DFT results

DFT-HSE06 predicts that AuMgCu2 (P4/mmm, #123) has a second-order elastic constant C13 of 82.53 GPa, a second-order elastic constant C33 of 133.8 GPa, a second-order elastic constant C44 of 52.91 GPa, a Poisson's ratio (Voigt–Reuss–Hill average) of 0.327, a speed of sound (longitudinal, polycrystalline) of 3.996 km s⁻¹ and an aggregate shear-wave velocity VS of 2.028 km s⁻¹.
rVV10 gives Ba2MnO2Cl2 (I4/mmm, #139) (remark: not the ground state) a second-order elastic constant C13 of 35.21 GPa, a second-order elastic constant C33 of 82.28 GPa, a second-order elastic constant C44 of 21.39 GPa, a maximum site-projected spin moment of 3.899 Bohr magnetons, a Poisson's ratio (Voigt–Reuss–Hill average) of 0.303 and a speed of sound (longitudinal, polycrystalline) of 4.280 km s⁻¹.
WC predicts that MgWRh2 (P4/mmm) has a second-order elastic constant C13 of 128.3 GPa, a second-order elastic constant C33 of 223.6 GPa, a second-order elastic constant C44 of 126.5 GPa, a Poisson's ratio (Voigt–Reuss–Hill average) of 0.261, a speed of sound (longitudinal, polycrystalline) of 5.187 km s⁻¹ and an aggregate shear-wave velocity VS of 2.951 km s⁻¹.
DFT-PBEsol gives Rb2TeO4 (I4/mmm, #139) a second-order elastic constant C13 of 22.09 GPa, a second-order elastic constant C33 of 73.20 GPa, a second-order elastic constant C44 of 15.81 GPa, a Poisson's ratio (Voigt–Reuss–Hill average) of 0.248, a speed of sound (longitudinal, polycrystalline) of 4.468 km s⁻¹ and an aggregate shear-wave velocity VS of 2.585 km s⁻¹.
DFT-PBEsol predicts that CaAg2S2 (P-3m1, #164) has a second-order elastic constant C13 of 49.33 GPa, a second-order elastic constant C33 of 104.3 GPa, a second-order elastic constant C44 of 32.89 GPa, a Poisson's ratio (Voigt–Reuss–Hill average) of 0.313, a speed of sound (longitudinal, polycrystalline) of 4.558 km s⁻¹ and an aggregate shear-wave velocity VS of 2.378 km s⁻¹.
DFT-PBEsol predicts that ScAl2Si (I-4m2) has a second-order elastic constant C13 of 43.89 GPa, a second-order elastic constant C33 of 200.0 GPa, a second-order elastic constant C44 of 83.95 GPa, a direction-averaged Drude plasma frequency of 4.991 eV, an ωp (basal plane) of 5.067 eV and a Drude ħω_p (c-axis component) of 4.836 eV.
SG4 gives CaCdOTe (P63mc) a second-order elastic constant C13 of 35.71 GPa, a second-order elastic constant C33 of 76.57 GPa, a second-order elastic constant C44 of 23.38 GPa, a Poisson's ratio (Voigt–Reuss–Hill average) of 0.310, a speed of sound (longitudinal, polycrystalline) of 3.941 km s⁻¹ and an aggregate shear-wave velocity VS of 2.069 km s⁻¹.
DFT-PBEsol gives BeInAlSe4 (I-4, #82) a second-order elastic constant C13 of 32.16 GPa, a second-order elastic constant C33 of 62.93 GPa, a second-order elastic constant C44 of 35.46 GPa, a Poisson's ratio (Voigt–Reuss–Hill average) of 0.247, a speed of sound (longitudinal, polycrystalline) of 4.048 km s⁻¹ and an aggregate shear-wave velocity VS of 2.345 km s⁻¹.